Calculated properties

- low-density amorphous InGaZnO4 (5.24 g/cm³), O atom (of a hydroxyl; neighbours Ga at 2.02 Å (which has 5 O), In at 2.06 Å (5 O); H at 0.981 Å; 0.98 Å from the defect) at interstitial H (charge +1; as a hydroxyl; nearest metals Ga at 2.5 Å, Ga at 2.6 Å, Zn at 2.6 Å, In at 2.7 Å and Ga at 2.9 Å): HSE06 ΔSCF on r2SCAN geometries (remark: a learned potential made the glass; without the cell's charged background, about 0.2 eV higher per unit of positive charge) ΔEB(O 1s) with respect to the pristine-film O average 0.97 eV